Computed values

- monoclinic hafnium oxide, Ca–S defect pair (Ca_Hf–S_O), q = 0, 3-fold coordinated O site, host O–Hf bond lengths 2.04–2.14 Å: r2SCAN meta-GGA Bader charge of one Hf atom 4.7 Å from the defect center 2.64 e